First-principles data

compound; symmetry; method; volume [Å^3/atom]
tetragonal K₂TeI₄; I4/mmm; PET-MAD-S 1.6 (machine-learned potential); 44.5
tetragonal ordered SnMgS₁.₅Te₀.₅; P4mm; PET-OMat-S (machine-learned potential); 26.4